DFT results

tetragonal V-Cu-Ga compound V$_{2}$CuGa (P4/mmm) / r²SCAN / mean interband ε2 from 800 to 2500 nm: 21
monoclinic europium palladium phosphide (Eu$_{3}$Pd$_{2}$P$_{4}$) (C2/m) / r²SCAN / formation energy: -1.17 eV per atom
orthorhombic strontium copper scandium selenide (SrCuScSe$_{3}$) (Pnma) / r²SCAN / mean Bader charge (Sr): 1.52 e / mean Bader charge (Cu): 0.30 e / mean Bader charge (Sc): 1.80 e / mean Bader charge (Se): -1.21 e
tetragonal Sc-Au-Al compound Sc$_{2}$AuAl (P4/mmm) / r²SCAN / absorption of a small sphere in water (400 to 700 nm): 19 μm²/μm³ / absorption of a small sphere in water (700 to 1350 nm): 7.5 μm²/μm³
rhombohedral La-Ru compound La$_{3}$Ru$_{2}$ (R$\bar{3}$c) / r²SCAN (remark: metallic, and in good metals electrons carry most of the heat) / bulk over shear modulus: 3.09 / longitudinal sound speed: 2.89 km/s / transverse sound speed: 1.37 km/s / mean sound speed: 1.54 km/s / Debye temperature: 150 K / minimum lattice thermal conductivity: 0.34 W/(m K)
orthorhombic B3 Mn8 Si2 (Pmmn) / r²SCAN / magnetic moment: 0.00 μB per atom
Ba2Ca2Bi2Se (I4/mmm) / r2SCAN+rVV10 / electrons per atom (filled shells, Ba 5p): 6.0 / band centre from the valence band top (filled shells, Ba 5p): -13.94 eV / electrons per atom (filled shells, Bi 6s): 1.9 / band centre from the valence band top (filled shells, Bi 6s): -9.63 eV / electrons per atom (filled shells, Bi 6p): 4.9 / band centre from the valence band top (filled shells, Bi 6p): -1.08 eV
orthorhombic Cl4 Nb1 O1 Tl1 (Pbca) / r2SCAN+rVV10 / volume: 25.9 Å³ per atom
triclinic zinc chromium vanadium oxide (ZnCr$_{2}$VO$_{6}$) (P1) / r2SCAN+U / gap slope with pressure: -7.8 meV/GPa / computed gap slope with log volume: 1.62 eV / computed least direct gap slope with log volume: 1.75 eV / log moment slope with log volume: 0.23 / hydrostatic bulk modulus: 209 GPa
La2NiRuO6 (P21/c) / r2SCAN+U / mean spins with what they induce (Ni): 2 μB / mean spins with what they induce (Ru): 2 μB
triclinic ordered SI$_{0.5}$Cl$_{0.5}$ (P$\bar{1}$) / HSE06 / computed band gap: 2.04 eV
CaMg14Co (P-6m2) / r²SCAN / site moments (Co): 1.93 μB
cubic Zn-Al compound ZnAl$_{3}$ (Pm$\bar{3}$m) / r²SCAN / wavelength (dip in reflectance): 690 nm / reflectance (dip in reflectance): 76 %
LaMg6Ge2 (P4/mmm) / r²SCAN / bulk modulus: 52 GPa
trigonal lithium barium lanthanum chloride (LiBaLaCl$_{6}$) (P$\bar{3}$1c) / r2SCAN+rVV10 / electron density of states mass: 46 m_e / effective density of conduction states at 300 K: 7.9e+21 per cm³ / distance to the next conduction band: 0.00 eV / hole mass: 10 m_e / hole density of states mass: 17 m_e / effective density of valence states at 300 K: 1.8e+21 per cm³
Sr2YCu2AlO7 (Ima2) / r²SCAN / formation energy: -2.59 eV per atom
monoclinic B1 F5 Sn1 (Cc) / HSE06 / computed least direct gap: 6.09 eV / computed band gap with spin-orbit coupling: 5.80 eV / computed least direct gap with spin-orbit coupling: 6.04 eV
monoclinic titanium tantalum telluride (TiTaTe$_{4}$) (C2/m) / r2SCAN+rVV10 / quadrupole coupling size (Ta): 1358 MHz / highest NQR line (Ta): 290 MHz
Pd8Pt2Zn (C2/m) / r²SCAN / electrons per atom (filled shells, Pd 4d): 9.3 / band centre from the Fermi level (filled shells, Pd 4d): -2.62 eV / electrons per atom (filled shells, Pt 5d): 9.0 / band centre from the Fermi level (filled shells, Pt 5d): -3.01 eV / electrons per atom (filled shells, Zn 3d): 10 / band centre from the Fermi level (filled shells, Zn 3d): -6.91 eV
Hf2CuN (Cmcm) / r²SCAN (remark: metallic, and in good metals electrons carry most of the heat) / bulk over shear modulus: 2.09 / longitudinal sound speed: 4.85 km/s / transverse sound speed: 2.62 km/s / mean sound speed: 2.93 km/s / Debye temperature: 358 K / minimum lattice thermal conductivity: 0.95 W/(m K)
monoclinic platinum gold fluoride (PtAuF$_{6}$) (C2/c) / r²SCAN / effective density of valence states at 300 K: 2.2e+20 per cm³ / distance to the next valence band of its spin: 0.16 eV / distance to the valence top of the other spin: 0.22 eV
monoclinic calcium silver silicide (Ca$_{2}$Ag$_{2}$Si) (C2/c) / r²SCAN / unscreened plasma energy of free electrons: 2.13 eV / least unscreened plasma energy over polarisations: 1.78 eV / lowest plasmon: 11.35 eV / plasmonic quality −ε1/ε2 at 633 nm: 0.32 / sunlight absorbed by an opaque piece: 42 % / daylight through a 10 nm film: 27 %
triclinic potassium tin selenide (K$_{2}$SnSe$_{3}$) (P$\bar{1}$) / r2SCAN+rVV10 / elastic constant (C45): -0.9 GPa / elastic constant (C46): -1.1 GPa / elastic constant (C56): 0.4 GPa
Y6Ge3S14 (P3) / r²SCAN / mean Bader basin volume (Y): 14.7 Å³ / mean Bader basin volume (Ge): 12.9 Å³ / mean Bader basin volume (S): 26.2 Å³